Computed values

MgSnZn2O4 [Imm2, orthorhombic]
functional: DFT (LDA)
calculated band gap: 1.8 eV